{"compound": "clean Ge(111)-2x2, adatom model", "system": "reaction Ge2H6(g) → GeH3* + GeH3* (dissociative adsorption; GeH3 goes to the Ge adatom and GeH3 to the Ge rest atom) at an adatom and the nearest rest atom (bare Ge and bare Ge), 1.66 nm² cell", "method": "transition-state theory on r²SCAN+rVV10", "remark": "this method missed its lab check on barriers", "log10 of the gas-surface reaction rate in s⁻¹ per free site at a reactant gas pressure of 1 Torr and 300 °C": -2.1, "log10 of the gas-surface reaction rate in s⁻¹ per free site at a reactant gas pressure of 1 Torr and 400 °C": -1.5, "log10 of the gas-surface reaction rate in s⁻¹ per free site at a reactant gas pressure of 1 Torr and 500 °C": -1.0, "log10 of the rate coefficient in s⁻¹ for crossing the barrier out of the adsorbed state at 300 °C": 5.2, "log10 of the rate coefficient in s⁻¹ for crossing the barrier out of the adsorbed state at 400 °C": 6.2, "log10 of the rate coefficient in s⁻¹ for crossing the barrier out of the adsorbed state at 500 °C": 7.0}